DFT results

optB88-vdW predicts that the (11-20) surface of NaLi2LaP2 [P-3m1] (4.3 Å film) has an ionization potential of 3.64 eV.